DFT results

Within r²SCAN-D4/SMD//B3LYP-D4 with no outer waters, the conversion of singlet distorted octahedral [ZrF(OH)3(H2O)2] to singlet trigonal bipyramidal [ZrF(OH)3(H2O)] in aqueous solution (any H2O consumed or released counted as liquid water) (remark: not checked against measurements) is found to have a standard Gibbs energy change at 25 °C of 16.3 kJ/mol. the aqueous conversion of [Cu(CH3O3S)(H2O)5]⁺ (octahedral, doublet, ligand bound by 1 sulfuryl O) to [Cu(CH3O3S)(H2O)3]⁺ (square planar, doublet, ligand bound by 1 sulfuryl O) (balanced by liquid water; ligand, in any protonation state: methanesulfonate) was studied in ωB97M-V/SMD//B3LYP-D4 with no outer waters (remark: not checked against measurements), where its standard Gibbs energy change at 25 °C equals 22.0 kJ/mol. Within ωB97M-V/SMD//B3LYP-D4 with no outer waters, the aqueous conversion of C4H5O5⁻ (singlet, closed by a hydrogen bond from an acidic OH to another of its oxygens, protonated at alcohol O and carboxyl O) to C4H5O5⁻ (singlet, protonated at alcohol O and carboxyl O) (ligand, in any protonation state: L-malate) (remark: not checked against measurements) is found to have a standard Gibbs energy change at 25 °C of 13.6 kJ/mol. the aqueous conversion of [ReOF5(H2O)] (pentagonal bipyramidal, singlet) to [ReOF5] (octahedral, singlet) (any H2O consumed or released counted as liquid water) was studied in LC-ωPBE-D3(BJ)/SMD//B3LYP-D4 with no outer waters (remark: not checked against measurements), where its standard Gibbs energy change at 25 °C equals -13.4 kJ/mol. the aqueous conversion of [Ta(HCO3)(OH)4(H2O)] (distorted octahedral, singlet, ligand bound by 1 O, protonated at O) to [Ta(CO3)(OH)3(H2O)2] (pentagonal bipyramidal, singlet, ligand bound by 2 O) (balanced by liquid water; ligand, in any protonation state: carbonate) was studied in PBE0-D3(BJ)/SMD//B3LYP-D4 with no outer waters (remark: not checked against measurements), where its standard Gibbs energy change at 25 °C equals 9.0 kJ/mol. the aqueous conversion of [In(C3H2O4)(OH)(H2O)3] (octahedral, singlet, ligand bound by 2 carboxyl O) to [In(C3H3O4)(OH)2(H2O)3] (octahedral, singlet, ligand bound by 1 carboxyl O, protonated at carboxyl O) (balanced by liquid water; ligand, in any protonation state: malonate) was studied in r²SCAN-D4/SMD//B3LYP-D4 with no outer waters (remark: not checked against measurements), where its standard Gibbs energy change at 25 °C equals 24.1 kJ/mol. Within PBE0-D3(BJ)/SMD//B3LYP-D4 with no outer waters, the aqueous conversion of [WO(HO2)(H2O2)(O2)(OH)] (roughly pentagonal bipyramidal, singlet, ligand bound by 3 O and 2 OH, protonated at O and coordinated O ×2) to [WO(HO2)2(O2)(H2O)] (pentagonal bipyramidal, singlet, ligand bound by 4 O and 1 OH, protonated at O and coordinated O) (balanced by liquid water; ligand, in any protonation state: peroxide) (remark: not checked against measurements) is found to have a standard Gibbs energy change at 25 °C of 3.3 kJ/mol. Within ωB97M-V/SMD//B3LYP-D4 with 12 explicit outer waters and a learned potential's vibrations, the aqueous conversion of [Ti(H3SiO4)(OH)5]²⁻ (octahedral, singlet, ligand bound by 1 O, protonated at O ×3) to [TiO(H3SiO4)(OH)3]²⁻ (square pyramidal, singlet, ligand bound by 1 O, protonated at O ×3) (balanced by liquid water; ligand, in any protonation state: silicate) (remark: not checked against measurements; unsure by about 10 kJ/mol) is found to have a standard Gibbs energy change at 25 °C of 5.0 kJ/mol. the aqueous conversion of [Co(C5H5N)(H2O)5]²⁺ (octahedral, quartet, ligand bound by 1 ring N) to [Co(C5H5N)(H2O)4]²⁺ (trigonal bipyramidal, quartet, ligand bound by 1 ring N) (balanced by liquid water; ligand, in any protonation state: pyridine) was studied in ωB97M-V/SMD//B3LYP-D4 with no outer waters (remark: not checked against measurements), where its standard Gibbs energy change at 25 °C equals 21.0 kJ/mol. the aqueous conversion of [Ga(C2H7NO)(H2O)4]³⁺ (octahedral, singlet, ligand bound by 1 alcohol OH and 1 amine N, protonated at coordinated alcohol O) to [Ga(C2H7NO)(H2O)5]³⁺ (octahedral, singlet, ligand bound by 1 amine N, protonated at alcohol O) (balanced by liquid water; ligand, in any protonation state: ethanolamine) was studied in PBE0-D3(BJ)/SMD//B3LYP-D4 with no outer waters (remark: not checked against measurements), where its standard Gibbs energy change at 25 °C equals 12.3 kJ/mol. the aqueous conversion of [MoO2(C4H4O5)(H2O)2] (distorted octahedral, singlet, ligand bound by 1 alcohol O and 1 carboxyl O, protonated at carboxyl O) to [MoO2(C4H5O5)(OH)] (octahedral, singlet, ligand bound by 1 alcohol OH and 2 carboxyl O, protonated at carboxyl O and coordinated alcohol O) (balanced by liquid water; ligand, in any protonation state: L-malate) was studied in r²SCAN-D4/SMD//B3LYP-D4 with no outer waters (remark: not checked against measurements), where its standard Gibbs energy change at 25 °C equals -1.0 kJ/mol. the aqueous conversion of [Al(C6H4NO2)(H2O)4]²⁺ (octahedral, singlet, ligand bound by 1 carboxyl O and 1 ring N) to [Al(C6H5NO2)(OH)(H2O)4]²⁺ (octahedral, singlet, ligand bound by 1 carboxyl O, protonated at ring N) (balanced by liquid water; ligand, in any protonation state: picolinate) was studied in PBE0-D3(BJ)/SMD//B3LYP-D4 with no outer waters (remark: not checked against measurements), where its standard Gibbs energy change at 25 °C equals 21.8 kJ/mol. Within ωB97M-V/SMD//B3LYP-D4 with no outer waters, the aqueous conversion of [Ti(H3SiO4)(OH)3(H2O)2] (distorted octahedral, singlet, ligand bound by 1 O, protonated at O ×3) to [Ti(H3SiO4)(OH)3] (tetrahedral, singlet, ligand bound by 1 O, protonated at O ×3) (balanced by liquid water; ligand, in any protonation state: silicate) (remark: not checked against measurements) is found to have a standard Gibbs energy change at 25 °C of -5.8 kJ/mol. the aqueous conversion of [TaF2(OH)4]⁻ (octahedral, singlet) to [TaOF2(OH)2(H2O)]⁻ (octahedral, singlet) (balanced by liquid water) was studied in r²SCAN-D4/SMD//B3LYP-D4 with no outer waters (remark: not checked against measurements), where its standard Gibbs energy change at 25 °C equals 0.4 kJ/mol. Within r²SCAN-D4/SMD//B3LYP-D4 with no outer waters, the aqueous conversion of [Sb(C2O4)(OH)2]⁻ (seesaw, singlet, ligand bound by 2 carboxyl O) to [Sb(C2O4)(OH)2(H2O)]⁻ (square pyramidal, singlet, ligand bound by 2 carboxyl O) (balanced by liquid water; ligand, in any protonation state: oxalate) (remark: not checked against measurements) is found to have a standard Gibbs energy change at 25 °C of 13.7 kJ/mol. the aqueous conversion of [Zn(NH3)(H2O)5]²⁺ (octahedral, singlet) to [Zn(NH3)(H2O)4]²⁺ (trigonal bipyramidal, singlet) (any H2O consumed or released counted as liquid water) was studied in r²SCAN-D4/SMD//B3LYP-D4 with no outer waters (remark: not checked against measurements), where its standard Gibbs energy change at 25 °C equals 10.6 kJ/mol. Within LC-ωPBE-D3(BJ)/SMD//B3LYP-D4 with no outer waters, the aqueous conversion of [CoCl6]³⁻ (octahedral, singlet) to [CoCl6]³⁻ (octahedral, quintet) (remark: not checked against measurements; a closed shell was kept, though an open one is lower) is found to have a standard Gibbs energy change at 25 °C of 2.6 kJ/mol. Within PBE0-D3(BJ)/SMD//B3LYP-D4 with no outer waters, the aqueous conversion of [Hf(CH3O3S)(OH)3(H2O)2] (distorted octahedral, singlet, ligand bound by 1 sulfuryl O) to [Hf(CH3O3S)(OH)3(H2O)3] (capped octahedral, singlet, ligand bound by 1 sulfuryl O) (balanced by liquid water; ligand, in any protonation state: methanesulfonate) (remark: not checked against measurements) is found to have a standard Gibbs energy change at 25 °C of 29.4 kJ/mol. the aqueous conversion of [Cu(C2F3O2)(H2O)3] (distorted tetrahedral, singlet, ligand bound by 1 carboxyl O) to [Cu(C2F3O2)(H2O)2] (T-shaped, singlet, ligand bound by 1 carboxyl O) (balanced by liquid water; ligand, in any protonation state: trifluoroacetate) was studied in LC-ωPBE-D3(BJ)/SMD//B3LYP-D4 with no outer waters (remark: not checked against measurements), where its standard Gibbs energy change at 25 °C equals -11.2 kJ/mol. the aqueous conversion of [Co(C3H2O4)(OH)(H2O)3]⁻ (octahedral, quartet, ligand bound by 2 carboxyl O) to [Co(C3H2O4)(OH)(H2O)]⁻ (tetrahedral, quartet, ligand bound by 2 carboxyl O) (balanced by liquid water; ligand, in any protonation state: malonate) was studied in r²SCAN-D4/SMD//B3LYP-D4 with no outer waters (remark: not checked against measurements), where its standard Gibbs energy change at 25 °C equals -8.9 kJ/mol. the aqueous conversion of [Mn(HPO4)(H2O)5] (octahedral, sextet, ligand bound by 1 phosphoryl O, protonated at phosphoryl O) to [Mn(HPO4)(H2O)4] (octahedral, sextet, ligand bound by 2 phosphoryl O, protonated at phosphoryl O) (balanced by liquid water; ligand, in any protonation state: phosphate) was studied in PBE0-D3(BJ)/SMD//B3LYP-D4 with no outer waters (remark: not checked against measurements), where its standard Gibbs energy change at 25 °C equals 9.1 kJ/mol. Within r²SCAN-D4/SMD//B3LYP-D4 with no outer waters, the aqueous conversion of [Y(C3H2O4)(H2O)5]⁺ (capped trigonal prismatic, singlet, ligand bound by 2 carboxyl O) to [Y(C3H2O4)(H2O)8]⁺ (tricapped trigonal prismatic, singlet, ligand bound by 1 carboxyl O) (balanced by liquid water; ligand, in any protonation state: malonate) (remark: not checked against measurements) is found to have a standard Gibbs energy change at 25 °C of 20.5 kJ/mol. Within PBE0-D3(BJ)/SMD//B3LYP-D4 with no outer waters, the aqueous conversion of [Ga(C3H5NO2S)(H2O)3]⁺ (octahedral, singlet, ligand bound by 1 amine N, 1 carboxyl O and 1 thiol S) to [Ga(C3H6NO2S)(OH)(H2O)3]⁺ (octahedral, singlet, ligand bound by 1 amine N and 1 carboxyl O, protonated at thiol S) (balanced by liquid water; ligand, in any protonation state: L-cysteinate) (remark: not checked against measurements) is found to have a standard Gibbs energy change at 25 °C of 13.8 kJ/mol. Within r²SCAN-D4/SMD//B3LYP-D4 with no outer waters, the aqueous conversion of [Pb(C3H2O4)(H2O)3] (distorted seesaw, singlet, ligand bound by 1 carboxyl O) to [Pb(C3H2O4)(H2O)2] (seesaw, singlet, ligand bound by 2 carboxyl O) (balanced by liquid water; ligand, in any protonation state: malonate) (remark: not checked against measurements) is found to have a standard Gibbs energy change at 25 °C of -4.5 kJ/mol.